First-principles data

monoclinic CuAs$_{2}$O$_{6}$ in C2/m, No. 12, (001) facet, slab: large / RPBE (remark: relaxed again to a volume 10% larger than its try's) / RPBE adsorption energy of OOH: 4.05 eV